Within r2SCAN, Mn9Si2B8 (space group Immm, no. 71) is found to have a V/N of 8.8 A^3/atom.